| formula | space group | functional | result |
|---|---|---|---|
| Ir2MgAl | P4/mmm | HSE03 | computed band gap 0.00 eV |
| La2Cu2I | P-6m2 | HSE06 | density of states within about 0.2 eV of the Fermi level 0.628 states/eV per atom |